DFT results

Calculations on Zn$_{2}$OSe(110) surface (I$\bar{4}$2d, #122) (5.4 Å film) with SG4 yield a theoretical lowest direct band-gap energy E$_{dir}$ of 1.601 eV. With TASK, we obtain for α-PbO2-type magnesium difluoride a theoretical lowest direct band-gap energy E$_{dir}$ of 11.06 eV. In the lab, MgF2 (P42/mnm) shows an optical gap of 11.8 eV (single crystal, approximate one-photon absorption edge). With HSEsol, we obtain for Sc$_{5}$GaN$_{6}$(010) surface (C2/m, #12) (14.1 Å film) a theoretical lowest direct band-gap energy E$_{dir}$ of 1.645 eV. With rVV10, we obtain for a sheet of Cu2MoSe4 (I-42m) (3 layers) a theoretical lowest direct band-gap energy E$_{dir}$ of 1.142 eV. Calculations on InSbTe$_{2}$(11$\bar{2}$0) surface (R3m, #160) (8.6 Å film) with DFT-HSE06 yield a theoretical lowest direct band-gap energy E$_{dir}$ of 0.806 eV. Calculations on the (010) surface of Cd2Hg2ZnS5 (Cm) (4.1 Å film) with HSE12s yield a theoretical lowest direct band-gap energy E$_{dir}$ of 2.761 eV. With DFT-HSE06, we obtain for In$_{3}$NP$_{2}$(010) surface (Imm2, #44) (11.9 Å film) a theoretical lowest direct band-gap energy E$_{dir}$ of 0.706 eV. Calculations on SrCo$_{2}$N$_{2}$(100) surface (I4/mcm, #140) (6.0 Å film) with DFT-HSE06 yield a theoretical lowest direct band-gap energy E$_{dir}$ of 0.703 eV. With DFT (LDA), we obtain for a sheet of In5Ga3Te2Se6 (Cm) (2 layers) a theoretical lowest direct band-gap energy E$_{dir}$ of 1.060 eV. With DFT-HSE06, we obtain for IrSbAs (P2$_{1}$/c, #14) a theoretical lowest direct band-gap energy E$_{dir}$ of 1.338 eV. Calculations on Pb$_{3}$SSe$_{2}$(010) surface (C2/c, #15) (12.8 Å film) with DFT-r2SCAN yield a theoretical lowest direct band-gap energy E$_{dir}$ of 1.316 eV. Calculations on RbScO2 (I-42d) with HISS yield a theoretical lowest direct band-gap energy E$_{dir}$ of 5.743 eV and a reciprocal of the direction-averaged inverse hole effective mass of 1.841 m₀.